formula; symmetry; case; experimental value; method; remark; result
amorphous In-Ga-Zn oxide (In:Ga:Zn = 3:2:1); -; "O atom (bonded to 2 In, 1 Ga and 1 Zn; 3.54 Å from the defect) at an O vacancy (charge 0; the missing O was bonded to 2 In, 1 Ga and 1 Zn; nearest metals In at 1.7 Å, Ga at 1.8 Å, Zn at 2.2 Å, In at 2.4 Å and In at 3.4 Å)"; -; LAK on r2SCAN geometries; "such values missed their lab check; a learned potential made the glass"; NQCC C_Q for ¹⁷O 2.56 MHz
Co; P63/mmc; (4-1-30) surface, unreconstructed, terrace ending in a close pair of planes, vicinal to (10-10), second lowest-energy edge termination in PBEsol, whose least coordinated atom is Co with 5 neighbours; Co (hcp, P63/mmc): work function 5 eV; GGA-PBEsol; not checked against measurements; work function Φ 4.47 eV
gaseous In(C5Me5); -; name: (pentamethylcyclopentadienyl)indium; -; binary-encounter-Bethe (BEB) theory on G0W0 levels//ωB97X-D3(BJ); not checked against measurements; "total electron impact ionisation cross-section at 8 eV 0.234 Å²; total electron impact ionisation cross-section at 10 eV 1.68 Å²; total electron impact ionisation cross-section at 12 eV 3.19 Å²; total electron impact ionisation cross-section at 15 eV 6.56 Å²; total electron impact ionisation cross-section at 20 eV 13.6 Å²; total electron impact ionisation cross-section at 30 eV 23.3 Å²"
bare (-111)-oriented monoclinic ZrO2 surface; -; ordered monolayer of the thiol C6H5F9S (R-SH → RS* + H*, R = 1H,1H,2H,2H-perfluorohexyl, H* on a surface anion); -; BEEF-vdW on rev-vdW-DF2 geometries; "this kind of calculation missed its lab check; at one density or more, protons moved, so the layer isn't quite the equation's product"; packing density with the lower energy per molecule (2.25 vs. 3.38) 2.25 molecules/nm²
BH3 on B/Ru(10-15) at an B precoverage of 11.8 atoms/nm²; -; A = 1.35 nm²; -; r2SCAN+rVV10//rev-vdW-DF2; the same calculation in rev-vdW-DF2 missed its lab check on clean surfaces; "E_ads (negative if bound) -2.96 eV; adsorption energy penalty vs. the clean surface (positive = weaker binding) 0.24 eV"
single Cl atom on a pristine freestanding 1H-MoS2 monolayer; -; -; -; transition-state theory on rev-vdW-DF2 on r2SCAN+rVV10 geometries; "not checked against measurements; bonds of the sheet break open; new bonds form within the sheet; the atom probably desorbs more easily than it passes; rough, by a factor of ten or more; no tunnelling"; "log10 of the rate constant in s⁻¹ for crossing the barrier through the sheet from the landing site at 25 °C -117.0; log10 of the rate constant in s⁻¹ for crossing the barrier through the sheet from the landing site at 400 °C -45.6"
wurtzite GaN; P63mc; F on N's site next to Mn on Ga's site, net spin 4 μB at charge +2 and 5 μB at charge +1; -; r²SCAN; such energies were too low in their lab check; "vertical optical emission energy, conduction band to defect, charge +2 before capture 1.12 eV; Franck-Condon photoionization energy for hole release from charge +2 1.24 eV"
CH2CHCH2-precovered Mo(110) (2.7 CH2CHCH2 per nm²) with adsorbed HI; -; A = 1.12 nm²; -; optB88-vdW//rev-vdW-DF2; "the same calculation in rev-vdW-DF2 missed its lab check on clean surfaces; an adsorbed state may be short-lived"; adsorption energy penalty vs. the clean surface (positive = weaker binding) 0.08 eV
adsorbed NH2 on Al-terminated Ni2Al3(10-11); -; -; -; r2SCAN+rVV10//rev-vdW-DF2; the same calculation in rev-vdW-DF2 missed its lab check; formation energy w.r.t. NH3(g) + H2(g) -1.74 eV
P-4m2 phase of GaAlAs2 with silicon substituted for 1.56% of its arsenic atoms (3.4×10²⁰ dopants per cm³); -; non-SOC calculation, ordered alloy host at its undoped r2SCAN lattice constants, periodic neutral impurity array; -; r²SCAN; the same calculation in HSE06 missed its lab check; "ΔE_BM (pristine host, rigid-band model, equal hole density) 0.169 eV; hole optical mass from rigid-band filling of the pure host to the same carrier concentration 0.467 m_e; unscreened Drude plasma frequency of the pure host with equivalent rigid-band hole doping 1.00 eV"
sapphire (alumina); -; Si_i, defect charge +2, concentration 1e20 cm⁻³, carrier-phonon scattering not included; -; r2SCAN + T-matrix and Boltzmann transport; "this method missed its lab check on dopants that give free carriers; the defect's scattering is probably a little low"; "average phonon-defect scattering rate at 2 THz 2.9 ns⁻¹; average phonon-defect scattering rate at 3 THz 17 ns⁻¹; average phonon-defect scattering rate at 4 THz 87 ns⁻¹; average phonon-defect scattering rate at 6 THz 370 ns⁻¹; average phonon-defect scattering rate at 8 THz 320 ns⁻¹; average phonon-defect scattering rate at 12 THz 280 ns⁻¹"
interstitial In atom in densified a-SiO2; -; for q = 0, averaged over cells with only the lowest-energy site of each counted; -; HSE06 on r2SCAN geometries; "not checked against measurements; the glass is a bond-switching model"; solution energy with a gas-phase In atom as reference 0.48 eV